r2SCAN meta-GGA run on Ca2Au4InGe3 in P-4m2 finished: interband ε2 (0.5 eV) = 66, interband ε2 (0.75 eV) = 37, interband ε2 (1 eV) = 21, interband ε2 (1.25 eV) = 16, interband ε2 (1.5 eV) = 15, interband ε2 (2 eV) = 11
r2SCAN meta-GGA run on ScCoRu2C in P4/mmm finished: field gradient Vzz (Sc) = -1.31 ×10²¹ V/m², field gradient's asymmetry (Sc) = 0.00, quadrupole coupling size (Sc) = 6.95 MHz, highest NQR line (Sc) = 1.49 MHz, field gradient Vzz (Co) = -1.79 ×10²¹ V/m², field gradient's asymmetry (Co) = 0.00
r2SCAN+rVV10 run on KSn3As3 in Pnma finished: theoretical band gap = 0.65 eV
r2SCAN meta-GGA run on Zr4ZnP in P4/mcc finished: states at the Fermi level = 0.76 per eV per atom
r2SCAN meta-GGA run on MnFeGe in Pmmn finished: formation energy = -0.17 eV/atom
r2SCAN meta-GGA run on LaCoNiAs2 in I-4m2 finished: net magnetic moment = 0.00 μB/atom
r2SCAN meta-GGA run on Ca5Ag4Ge in P4/mmm finished: plasma frequency = 5.17 eV, rms Fermi velocity = 6.40 ×10⁵ m/s, resistivity times mean free path = 13.1 ×10⁻¹⁶ Ω m², lowest plasma frequency = 3.55 eV, highest plasma frequency = 5.81 eV, resistivity times mean free path along best axis = 10.3 ×10⁻¹⁶ Ω m²
r2SCAN meta-GGA run on Ba3Rh4Zn2 in C2/m finished: mean Bader basin volume (Ba) = 27.4 Å³, mean Bader basin volume (Rh) = 24.1 Å³, mean Bader basin volume (Zn) = 18.3 Å³
r2SCAN meta-GGA run on Ca2LaNi in Cmcm finished: electrons outside the atoms per formula unit = 0.16
r2SCAN meta-GGA run on BaGaTeO6 in P-31c finished: plasma frequency = 0.77 eV, rms Fermi velocity = 0.70 ×10⁵ m/s, resistivity times mean free path = 65.1 ×10⁻¹⁶ Ω m², lowest plasma frequency = 0.75 eV, highest plasma frequency = 0.82 eV, resistivity times mean free path along best axis = 58.5 ×10⁻¹⁶ Ω m²
r2SCAN meta-GGA run on Ho6Ni2Sn in Immm finished: volume = 24.8 Å³/atom
HSE06 hybrid DFT run on Tl2Zr(PO4)2 in P-3 finished: theoretical least direct gap = 5.30 eV, theoretical band gap with spin-orbit coupling = 5.08 eV, theoretical least direct gap with spin-orbit coupling = 5.12 eV
r2SCAN meta-GGA run on SrCa3Zn in P21/m finished: net magnetic moment = 0.00 μB/atom
HSE06 hybrid DFT run on HgAs2 in P-3m1 finished: theoretical band gap = 0.38 eV
r2SCAN+rVV10 shifted to the HSE06 gap run on C15H13ClO5 in P-1 finished: refractive index at 589 nm (nearly perpendicular to the bc plane) = 1.56, refractive index at 589 nm (at 24° from b) = 1.92, refractive index at 589 nm (at 33° from c) = 2.17
r2SCAN meta-GGA run on HfPt7 in I4/mmm finished: absorption of a small sphere in water (400 to 700 nm) = 14 μm²/μm³, absorption of a small sphere in water (700 to 1350 nm) = 3.2 μm²/μm³
r2SCAN meta-GGA run on HfPd in Pm-3m finished: states at the Fermi level = 0.83 per eV per atom
r2SCAN shifted to the HSE06 gap run on Sr3Cu2RhO9 in P-3m1 finished: refractive index at 589 nm (across c) = 3.34, refractive index at 589 nm (along c) = 3.72
r2SCAN+rVV10 run on BaSnSiSe4 in P21/m finished: hole mass (at 2° from [101]) = 0.91 m_e, hole mass (along b) = 1.3 m_e, hole mass (at 12° from [10−1]) = 5.4 m_e
r2SCAN meta-GGA run on Li4PtIrO6 in C2 finished: mean Bader basin volume (Li) = 3.0 Å³, mean Bader basin volume (Pt) = 12.2 Å³, mean Bader basin volume (Ir) = 12.1 Å³, mean Bader basin volume (O) = 12.4 Å³
r2SCAN shifted to the HSE06 gap + SOC run on HfNiPb in F-43m finished: refractive index at long wavelengths = 4.51, electronic permittivity = 20.3, refractive index at 589 nm = 4.87, onset of direct absorption at 1 per μm = 1.08 eV, theoretical onset above band gap = 0.82 eV, onset of direct absorption at 10 per μm = 1.34 eV
r2SCAN meta-GGA run on Y3NS3 in Pnma finished: energy above hull = 9 meV/atom, cohesive energy = 6.01 eV/atom, density = 4.25 g/cm³
r2SCAN meta-GGA run on V3Pd4 in P6/mmm finished: electrons per atom (filled shells, V 3d) = 3.9, band centre from the Fermi level (filled shells, V 3d) = -1.82 eV, electrons per atom (filled shells, Pd 4d) = 9.2, band centre from the Fermi level (filled shells, Pd 4d) = -3.23 eV
r2SCAN+rVV10 run on Rb5PdO2I in P4/mmm finished: electron mass (in the ab plane) = 1.2 m_e, electron mass (along c) = 1.3 m_e